We ran GGA-PBEsol on the Pt-Au compound PtAu in P4/mmm, no. 123 (remark: doubtful: it includes the strain energy of another functional's geometry) and found that its energy of mixing from Pt and Au in the Fm-3m structure is 77.75 meV/atom.
We ran GGA-PBE on L12 Au₃Pt in Pm3̄m, no. 221 (remark: doubtful: it includes the strain energy of another functional's geometry) and found that its energy of mixing from Pt and Au in the Fm-3m structure is 44.91 meV/atom.